Calculated properties

PBE run on Li6SrNiO6 (R-3m, no. 166) finished: formation energy from the elements = -1.71 eV/atom
r²SCAN+U+rVV10 run on Tl3MoCl5 (Cmme, no. 67) finished: mass density = 5.83 g/cm3